Calculated properties

Task: estimate the DFT (r2SCAN) result for AcErO3 (Pnma, no. 62).
Answer: electron mass parallel to the b-axis 0.35 m₀, effective mass of electrons along the crystallographic a axis 0.36 m₀ and electron effective mass along c 0.38 m₀

Q: What does DFT (r2SCAN) give for ScAuS2 (R-3m, no. 166)?
A: The conduction-band effective mass parallel to the ab plane is 0.71 m₀ and the electron effective mass along c is 0.51 m₀.

Task: estimate the r²SCAN+rVV10 result for C7H8Cl3N4ORe (P-1, no. 2).
Answer: electron effective mass at 5° from [101] 8.0 m₀, electron effective mass in a direction tilted 29 degrees from the a axis 9.9 m₀ and effective electron mass at 14° to the b* axis 30 m₀

Task: estimate the r²SCAN+U result for NpFe2CaO6 (P1, no. 1).
Answer: electron effective mass in a direction tilted 14 degrees from the a axis 17 m₀ and effective electron mass at 14° to the b* axis 22 m₀